Computed values

SrTiB4 (space group P6/mmm)
functional: r²SCAN
volume per atom: 10.9 Å³/atom

ZrIr6Al (space group P4/mmm), +1% strain applied along the [001] axis
functional: PET-MAD-S 1.6 (machine-learned potential)
volume per atom: 14.9 Å³/atom